DFT results

When (100) cleavage through a layer of substitutional As on Fe sites in Fe (iron) (Im-3m, #229) (arsenic sheet concentration 3.22/nm², equivalent to 1 in every 4 primitive planar cells, neutral supercell, split at an interlayer distance of 1.39 Å) is calculated with r2SCAN+rVV10 on rescaled PBEsol geometries (remark: not checked against measurements), the maximum traction under rigid separation (estimated at the PBEsol peak-traction opening) is 29.7 GPa.
We ran r2SCAN on cleavage on the (100) plane of ZnTe (F-43m) (cut between atomic planes 1.53 Å apart, with Zn outermost on one side and Te on the other) (remark: not checked against measurements) and found that its maximum traction under rigid separation is 16.1 GPa and its crack opening at the maximum of the traction–separation curve is 0.97 Å.
When cleavage fracture on (111) planes in GaAs (gallium arsenide) (F-43m, #216) (cleaved between atomic layers 2.46 Å apart, one surface Ga-terminated and the other As-terminated) is calculated with PBEsol on rescaled r2SCAN geometries (remark: not checked against measurements), the maximum traction under rigid separation (estimated at the r2SCAN peak-traction opening) is 16.1 GPa.